First-principles data

trigonal V6NiP (space group P3, no. 143) by HSE06 hybrid DFT (remark: doubtful: it includes the strain energy of another functional's geometry) → energy relative to the Pm-3 ordering -3.005 meV per atom
RbRaF6 (space group P3) by DFT (PBEsol) → energy relative to the Pm-3 ordering -104.6 meV per atom